First-principles data

Q: What does r²SCAN give for Ba2NbVC2N2 [Pmma, #51]?
A: The net magnetic moment is 0.00 μB/atom.